WVS4 [Pmma, orthorhombic], sheet, N = 2 layers | r2SCAN+D3(BJ) | density of states within about 0.2 eV of the Fermi energy: 0.444 states/eV per atom
Y5Te [P4/mmm], (110) surface, 13.4 Å film | r²SCAN | density of states within about 0.2 eV of the Fermi energy: 1.379 states/eV per atom
TiRhPtZn [I-4m2, tetragonal], (100) facet, d_slab = 8.0 Å | PBEsol | density of states within about 0.2 eV of the Fermi energy: 0.780 states/eV per atom
NbV4W5 [P4/mmm, tetragonal], (110) facet, d_slab = 6.5 Å | PBEsol (remark: doubtful) | density of states within about 0.2 eV of the Fermi energy: 1.079 states/eV per atom
AuCu2 [I41/amd, tetragonal], (001) facet, d_slab = 5.7 Å | HISS | density of states within about 0.2 eV of the Fermi energy: 0.262 states/eV per atom
In6Ga2Bi [C2/m, monoclinic], (100) facet, d_slab = 9.6 Å | HISS+SOC (remark: doubtful) | density of states within about 0.2 eV of the Fermi energy: 0.360 states/eV per atom
Mg2PdAu8 [C2/m], (110) surface, 11.6 Å film | HSE06 | density of states within about 0.2 eV of the Fermi energy: 0.246 states/eV per atom
Zr2ZnAl [I4/mmm], (100) surface, 6.4 Å film | HSE06 | density of states within about 0.2 eV of the Fermi energy: 0.682 states/eV per atom
Sc5Ru4Au [P4/mmm, tetragonal] | HSE12 | density of states within about 0.2 eV of the Fermi energy: 0.367 states/eV per atom
MnFe4Ni5 [P4/m, tetragonal], (110) facet, d_slab = 15.6 Å | r²SCAN | density of states within about 0.2 eV of the Fermi energy: 0.615 states/eV per atom | near-EF spin polarization: -51.53 % | largest single-site spin moment (m_max): 3.677 Bohr magnetons
La4RuAu [C2/c, monoclinic], (110) facet, d_slab = 13.9 Å | vdW-DF2 | density of states within about 0.2 eV of the Fermi energy: 1.109 states/eV per atom
MoPt3 [I4/mmm, tetragonal], (100) facet, d_slab = 5.8 Å | mBEEF | density of states within about 0.2 eV of the Fermi energy: 1.087 states/eV per atom